First-principles data

amorphous 1:4:1 indium-gallium-zinc oxide, Ga atom (neighbours O at 1.87, 1.88, 1.97 and 2.00 Å; nearest metal Ga at 2.94 Å; 4.05 Å from the defect) with the most spin in its sphere at an O vacancy holding one H (charge 0; as H on metal; the missing O was bonded to 1 In, 2 Ga and 1 Zn; nearest metals Ga at 1.8 Å, Zn at 2.1 Å, In at 2.3 Å, Ga at 2.5 Å and Ga at 3.5 Å) / r2SCAN (remark: a learned potential made the glass; it may ionize in a larger cell; this form is never the stable one in HSE06) / s contribution to the local spin moment in the PAW sphere 0.122 electrons / p component of the local spin magnetization in the PAW sphere 0.086 electrons / local d spin magnetization in the PAW sphere 0.005 electrons
a-InGaZnO$_4$, Zn atom (neighbours O at 1.91, 1.97, 2.02 and 2.15 Å; nearest metal Ga at 2.80 Å; 4.22 Å from the defect) at an O vacancy holding one H (charge 0; as H on metal; the missing O was bonded to 2 Ga and 1 Zn; nearest metals Ga at 1.9 Å, Zn at 2.5 Å, Ga at 2.9 Å, Ga at 3.0 Å and In at 3.6 Å) / LAK on r2SCAN geometries (remark: a learned potential made the glass; this form is never the stable one in HSE06) / s contribution to the local spin moment in the PAW sphere 0.003 electrons / p component of the local spin magnetization in the PAW sphere 0.014 electrons / local d spin magnetization in the PAW sphere 0.023 electrons
amorphous Ga-Zn mixed oxide with a molar Ga-to-Zn ratio of 1:1, Zn atom (neighbours O at 1.93, 1.99, 2.01, 2.15 and 2.17 Å; nearest metal Zn at 2.76 Å; 2.98 Å from the defect) at an O vacancy holding one H (charge 0; as H on metal; the missing O was bonded to 3 Ga; nearest metals Ga at 1.8 Å, Ga at 1.9 Å, Ga at 2.3 Å, Zn at 3.1 Å and Zn at 3.2 Å) / LAK on r2SCAN geometries (remark: a learned potential made the glass; this form is never the stable one in HSE06) / s contribution to the local spin moment in the PAW sphere 0.003 electrons / p component of the local spin magnetization in the PAW sphere 0.003 electrons / local d spin magnetization in the PAW sphere 0.003 electrons
amorphous 1:2:1 indium-gallium-zinc oxide, O atom (neighbours Zn at 2.06 Å (which has 4 O), Zn at 2.06 Å (4 O), In at 2.17 Å (5 O), In at 2.19 Å (5 O); 2.94 Å from the defect) at an O vacancy holding one H (charge 0; as H on metal; the missing O was bonded to 3 In and 1 Ga; nearest metals Ga at 2.2 Å, In at 2.4 Å, In at 2.5 Å, In at 2.6 Å and Zn at 3.1 Å) / HSE06 on r2SCAN geometries (remark: a learned potential made the glass; it may ionize in a larger cell; this form is never the stable one in HSE06) / s contribution to the local spin moment in the PAW sphere 0.012 electrons / p component of the local spin magnetization in the PAW sphere 0.076 electrons
amorphous Ga-Zn oxide (Ga:Zn = 2:1), O atom (neighbours Ga at 1.83 Å (which has 4 O), Ga at 1.86 Å (3 O), Zn at 2.07 Å (4 O); 2.73 Å from the defect) at an O vacancy (charge +1; the missing O was bonded to 3 Ga; nearest metals Ga at 1.6 Å, Ga at 1.9 Å, Ga at 2.2 Å, Zn at 3.4 Å and Ga at 3.5 Å) / LAK on r2SCAN geometries (remark: a learned potential made the glass; this form is never the stable one in HSE06) / s contribution to the local spin moment in the PAW sphere 0.004 electrons / p component of the local spin magnetization in the PAW sphere 0.057 electrons
amorphous In-Ga mixed oxide with a molar In-to-Ga ratio of 1:5, In atom (neighbours O at 2.07, 2.12, 2.16, 2.26, 2.29 and 2.52 Å; nearest metal Ga at 2.90 Å; 4.47 Å from the defect) at an O vacancy (charge +1; the missing O was bonded to 3 Ga; nearest metals Ga at 1.6 Å, Ga at 1.8 Å, Ga at 2.1 Å, Ga at 3.2 Å and Ga at 3.9 Å) / HSE06 on r2SCAN geometries (remark: a learned potential made the glass; this form is never the stable one in HSE06) / s contribution to the local spin moment in the PAW sphere 0.001 electrons / p component of the local spin magnetization in the PAW sphere 0.001 electrons / local d spin magnetization in the PAW sphere 0.001 electrons
amorphous In-Ga-Zn oxide (In:Ga:Zn = 2:1:2), In atom (neighbours O at 2.08, 2.08, 2.10 and 2.11 Å; nearest metal Zn at 3.23 Å; 4.71 Å from the defect) at an O vacancy (charge +1; the missing O was bonded to 1 In, 1 Ga and 1 Zn; nearest metals Ga at 1.7 Å, Zn at 1.9 Å, In at 2.1 Å, Zn at 3.3 Å and In at 3.4 Å) / HSE06 on r2SCAN geometries (remark: a learned potential made the glass; this form is never the stable one in HSE06) / s contribution to the local spin moment in the PAW sphere 0.004 electrons / p component of the local spin magnetization in the PAW sphere 0.002 electrons / local d spin magnetization in the PAW sphere 0.001 electrons
amorphous Ga-Zn mixed oxide with a molar Ga-to-Zn ratio of 1:2, O atom (neighbours Ga at 1.86 Å (which has 3 O), Zn at 1.94 Å (4 O), Zn at 1.95 Å (4 O); 3.47 Å from the defect) at an O vacancy holding one H (charge 0; as H on metal; the missing O was bonded to 1 Ga and 2 Zn; nearest metals Zn at 1.4 Å, Zn at 2.0 Å, Ga at 2.6 Å, Ga at 3.2 Å and Zn at 3.5 Å) / r2SCAN (remark: a learned potential made the glass; this form is never the stable one in HSE06) / s contribution to the local spin moment in the PAW sphere 0.006 electrons / p component of the local spin magnetization in the PAW sphere 0.079 electrons